Computed values

formula	space group	system	theory	result	observed
MnFe2ZnN	P4/mmm	+2% biaxial strain in the (110) plane	r2SCAN	a 3.782 Å; c lattice constant 4.098 Å; crystal density 6.972 g cm⁻³; average nearest-neighbor distance 2.070 Å; shortest N–X distance (X in the first shell) 1.891 Å; strain perpendicular to the (110) plane -1.376 %	-
CsCu2Cl2I	P21/m	-	r2SCAN	a 7.646 Å; b-axis length 5.547 Å; c lattice constant 8.798 Å; crystal density 4.364 g cm⁻³; average nearest-neighbor distance 2.595 Å; angle between the a and c axes of the conventional cell 111.0 deg	-
Heusler InAu2Ce	-	-	PBEsol	a 7.000 Å; crystal density 12.56 g cm⁻³; average nearest-neighbor distance 3.031 Å	a = 7.09 Å (Heusler type, 298 K, cubic cell doubled relative to CsCl cell)
rhombohedral ordered Cd0.5Zn0.5S	R3m	-	PBEsol	a 3.936 Å; c lattice constant 39.10 Å; crystal density 4.595 g cm⁻³; average nearest-neighbor distance 2.386 Å; shortest S–X distance (X in the first shell) 2.310 Å; distance from sulfur to the furthest atom in its first coordination sphere 2.509 Å	-
Sc2TeSe	P-6m2	+1.5% uniaxial strain along [0001]	r2SCAN	a 3.931 Å; c lattice constant 6.919 Å; crystal density 5.317 g cm⁻³; average nearest-neighbor distance 2.819 Å; shortest Se–X distance (X in the first shell) 2.783 Å; distance from selenium to the furthest atom in its first coordination sphere 2.783 Å	-
monoclinic HfCd2O4	C2/m	-	HSE06	a 11.40 Å; b-axis length 3.309 Å; c lattice constant 5.696 Å; crystal density 7.857 g cm⁻³; average nearest-neighbor distance 2.095 Å; angle between the a and c axes of the conventional cell 113.1 deg	-
trigonal HfSSe	P3m1	-2.4% biaxial strain parallel to (0001)	r²SCAN+D3(BJ)	a 3.602 Å; c lattice constant 18.31 Å; crystal density 7.011 g cm⁻³; average nearest-neighbor distance 2.577 Å; shortest Se–X distance (X in the first shell) 2.635 Å; distance from selenium to the furthest atom in its first coordination sphere 2.648 Å	-
monoclinic TiWSi2	P21/m	-	r2SCAN	a 4.825 Å; b-axis length 4.028 Å; c lattice constant 5.918 Å; crystal density 8.315 g cm⁻³; average nearest-neighbor distance 2.518 Å; angle between the a and c axes of the conventional cell 91.45 deg	-
orthorhombic ordered Sn0.25Si0.75	Fmm2	-	r2SCAN	a 4.023 Å; b-axis length 9.639 Å; c lattice constant 10.18 Å; crystal density 3.415 g cm⁻³; average nearest-neighbor distance 2.418 Å	-
monoclinic CrTa5	C2/m	-	r2SCAN	a 10.29 Å; b-axis length 3.198 Å; c lattice constant 6.528 Å; crystal density 15.57 g cm⁻³; average nearest-neighbor distance 2.726 Å; angle between the a and c axes of the conventional cell 108.2 deg	-
monoclinic Te2SeSO8	Cm	+1% biaxial strain parallel to (010)	r2SCAN	a 13.19 Å; b-axis length 6.659 Å; c lattice constant 4.513 Å; crystal density 4.364 g cm⁻³; average nearest-neighbor distance 1.716 Å; shortest Se–X distance (X in the first shell) 1.696 Å	-
hexagonal MgBaPH	P63mc	-	r2SCAN	a 4.409 Å; c lattice constant 11.00 Å; crystal density 3.473 g cm⁻³; average nearest-neighbor distance 2.277 Å; shortest H–X distance (X in the first shell) 1.897 Å; distance from hydrogen to the furthest atom in its first coordination sphere 1.897 Å	-
tetragonal InTlSeBr6	I-4	-	r2SCAN	a 7.272 Å; c lattice constant 10.76 Å; crystal density 5.122 g cm⁻³; average nearest-neighbor distance 2.781 Å	-
half-Heusler BiRhZr	-	-	r2SCAN	a 6.406 Å; crystal density 10.18 g cm⁻³; average nearest-neighbor distance 2.774 Å; shortest Rh–X distance (X in the first shell) 2.774 Å; distance from rhodium to the furthest atom in its first coordination sphere 2.774 Å	-
orthorhombic SnSi5C6	C222	-	r2SCAN	a 4.471 Å; b-axis length 13.38 Å; c lattice constant 4.470 Å; crystal density 4.113 g cm⁻³; average nearest-neighbor distance 1.913 Å	-
MnAu5	P-62m	-	r2SCAN	a 5.000 Å; c lattice constant 4.779 Å; crystal density 16.69 g cm⁻³; average nearest-neighbor distance 2.857 Å; shortest Mn–X distance (X in the first shell) 2.887 Å; distance from manganese to the furthest atom in its first coordination sphere 2.894 Å	-
hexagonal BiSnCu	P63mc	pressure: 4 GPa	r2SCAN	a 4.238 Å; crystal density 9.352 g cm⁻³; average nearest-neighbor distance 2.671 Å; shortest Cu–X distance (X in the first shell) 2.618 Å; (V − V0)/V0 -6.580 %	-
tetragonal Al2CuLiSe4	I-42m	-	HSE06	a 5.515 Å; c lattice constant 11.73 Å; crystal density 4.100 g cm⁻³; average nearest-neighbor distance 2.425 Å	-
orthorhombic Pd3Nb2	Immm	ε_[010] = +1.5%, uniaxial	r2SCAN	a 2.778 Å; b-axis length 4.057 Å; c lattice constant 14.11 Å; crystal density 10.55 g cm⁻³; average nearest-neighbor distance 2.752 Å; shortest Nb–X distance (X in the first shell) 2.746 Å	-
monoclinic ordered PbS0.8Se0.2	C2/m	-	PBEsol	a 13.93 Å; b-axis length 4.202 Å; c lattice constant 10.29 Å; crystal density 7.871 g cm⁻³; average nearest-neighbor distance 2.953 Å; angle between the a and c axes of the conventional cell 119.5 deg	-
triclinic Hg6S2Te3Se	P1	-	r2SCAN	a 7.691 Å; b-axis length 7.697 Å; c lattice constant 7.707 Å; crystal density 7.700 g cm⁻³; average nearest-neighbor distance 2.650 Å	-
rhombohedral Al2La2Se	R-3m	-	r2SCAN	a 4.388 Å; c lattice constant 24.27 Å; crystal density 5.055 g cm⁻³; average nearest-neighbor distance 2.886 Å	-
tetragonal Al3NiCoRu	P4mm	-	r2SCAN	a 2.928 Å; c lattice constant 8.509 Å; crystal density 6.819 g cm⁻³; average nearest-neighbor distance 2.497 Å; shortest Al–X distance (X in the first shell) 2.464 Å; distance from aluminum to the furthest atom in its first coordination sphere 2.928 Å	-
monoclinic Al2Cu2SeSTe2	C2	ε_[010] = -1.5%, uniaxial	r2SCAN	a 12.76 Å; b-axis length 5.676 Å; c lattice constant 5.785 Å; crystal density 4.853 g cm⁻³; average nearest-neighbor distance 2.388 Å; shortest Te–X distance (X in the first shell) 2.562 Å	-
Cd6Te5Se	Cm	+2.25% biaxial strain in the (010) plane	HSE06	a 23.19 Å; b-axis length 4.501 Å; c lattice constant 8.123 Å; crystal density 5.488 g cm⁻³; average nearest-neighbor distance 2.804 Å; shortest Se–X distance (X in the first shell) 2.714 Å	-
orthorhombic Pt5Fe	Cmmm	-	r2SCAN	a 3.889 Å; b-axis length 11.69 Å; c lattice constant 3.932 Å; crystal density 19.17 g cm⁻³; average nearest-neighbor distance 2.710 Å	-
rhombohedral Au3V	R-3m	-	PBEsol	a 5.731 Å; c lattice constant 7.001 Å; crystal density 16.05 g cm⁻³; average nearest-neighbor distance 2.861 Å; average distance from V to its 12 nearest neighbors 2.863 Å	-
GaAlInB2N5	Cm	-2.4% biaxial strain in the (001) plane	r2SCAN	a 15.11 Å; b-axis length 2.877 Å; c lattice constant 4.370 Å; crystal density 5.508 g cm⁻³; average nearest-neighbor distance 1.695 Å; shortest Al–X distance (X in the first shell) 1.862 Å	-
tetragonal Sn3Ge2C	I-4m2	ε_[001] = +1%, uniaxial	r2SCAN	a 4.058 Å; c lattice constant 17.60 Å; crystal density 5.881 g cm⁻³; average nearest-neighbor distance 2.465 Å; shortest Sn–X distance (X in the first shell) 2.337 Å; distance from tin to the furthest atom in its first coordination sphere 2.600 Å	-
Cl	P21/c	at 3 GPa	r²SCAN+D3(BJ)	a 3.646 Å; b-axis length 3.781 Å; c lattice constant 7.233 Å; crystal density 2.594 g cm⁻³; average nearest-neighbor distance 2.018 Å; shortest Cl–X distance (X in the first shell) 2.018 Å	Cl2 (solid, Cmce) at ambient pressure: density 2030 kg/m³ (solid at low temperature)
ScAuAg	P4/mmm	-	r2SCAN	a 3.539 Å; c lattice constant 8.806 Å; crystal density 10.53 g cm⁻³; average nearest-neighbor distance 2.894 Å; average distance from Ag to its 10 nearest neighbors 2.910 Å	-
Cd2Be2S3Se	R3m	-1.5% uniaxial strain along [1-100]	r2SCAN	a 3.782 Å; c lattice constant 38.80 Å; crystal density 4.287 g cm⁻³; average nearest-neighbor distance 2.281 Å; shortest Se–X distance (X in the first shell) 2.210 Å; distance from selenium to the furthest atom in its first coordination sphere 2.319 Å	-